Formula  Case  Theory  Remark  Result
low-density a-InGaZnO4 (ρ = 4.75 g/cm³)  O vacancy holding two H (charge +1; as two H on metals; the missing O was bonded to 2 In and 1 Ga; nearest metals Ga at 1.7 Å, In at 2.0 Å, In at 2.4 Å, Ga at 3.3 Å and Zn at 3.9 Å)  hybrid DFT (HSE06)  not checked against measurements; a learned potential made the glass; the structure isn't a minimum in HSE06  energy relative to the mean of the two neighbouring charge states (positive if this form is never stable) 2.23 eV
aqueous conversion of [Cu(C3H5NO2S)(H2O)]⁻ (distorted T-shaped, singlet, ligand bound by 1 amine N and 1 thiol S) to [Cu(C3H6NO2S)(OH)]⁻ (linear, singlet, ligand bound by 1 thiol S, protonated at amine N)  balanced by liquid water; ligand, in any protonation state: L-cysteinate  PBE0-D3(BJ)/SMD//B3LYP-D4 with no outer waters  not checked against measurements  standard Gibbs energy change at 25 °C -4.1 kJ/mol
Al[CH3CH(CH2)CH3]2I adsorbate on the Al-terminated Al3Ti(110) slab  -  optB88-vdW//rev-vdW-DF2  the same calculation in rev-vdW-DF2 missed its lab check; some starts fell apart, so it may be short-lived  adsorption energy (negative if bound) -1.50 eV; formation energy (against Al(s), CH4(g), HI(g) and H2(g)) 2.39 eV
amorphous SiO2 slab with an areal density of 4.1 OH per nm²  etch step (*O)2SiF2 + HF(g) → (*O)SiF3 + *OH (HF breaking the Si-O back bond; once the site has reacted with 1 HF), one Si at the site coordinated before the step to F at 1.57 and 1.58 Å and O at 1.59 and 1.61 Å, 1.45 nm² simulation cell  r2SCAN+rVV10  this method missed its lab check on barriers; one patch of a glass that a learned potential made; one site of one small amorphous model; the surface is metastable, as it has a lower form  activation barrier (from the adsorbed state) 1.34 eV; transition-state energy (relative to the separated reactants) 0.67 eV; reverse barrier 1.36 eV
(-111)-oriented monoclinic HfO2 after surface hydroxylation (2.3 × 10¹⁴ terminal and 2.3 × 10¹⁴ bridging OH groups/cm²)  C atom (bonded to O and Co, and to O of the surface) of intact adsorbed CoCp(CO)2, adsorbate coverage of 0.76 per nm²  HSE06 ΔSCF on r2SCAN+rVV10 geometries  not checked against measurements; a bond of the surface opens; less sure, as electrons probably drifted into a level that the hole pulls down  core-level C 1s binding-energy shift (relative to C bonded to O and Co in gaseous CoCp(CO)2) -0.60 eV
gas-phase reaction ScCp2Et → ScCp2 + Et  -  CCSD(T)//PBE0-D3(BJ)  not checked against measurements  bond dissociation enthalpy at 298 K 261.0 kJ/mol
amorphous indium gallium zinc oxide with an atomic ratio of In:Ga:Zn = 2:1:2  In atom (bonded to 5 O at 2.10 to 2.15 Å), quenched, defect-free, sample ID 3  LAK on r2SCAN geometries  such values missed their lab check, which had only other elements; a learned potential made the glass  quadrupole coupling C_Q of ¹¹⁵In 201 MHz
amorphous Ga-Zn oxide (Ga:Zn = 1:1)  Ga atom (neighbours O at 1.83, 1.83, 1.90 and 1.90 Å; nearest metal Zn at 3.07 Å; 7.18 Å from the defect) at an O vacancy holding one H (charge 0; as H on metal; the missing O was bonded to 1 Ga and 3 Zn; nearest metals Zn at 2.0 Å, Zn at 2.0 Å, Ga at 2.0 Å, Zn at 2.1 Å and Zn at 3.6 Å)  DFT (r2SCAN)  a learned potential made the glass; this form is never the stable one in HSE06  net s spin on the atom (in its PAW sphere) 0.005 electrons; net p spin on the atom (in its PAW sphere) 0.005 electrons; net d spin on the atom (in its PAW sphere) 0.001 electrons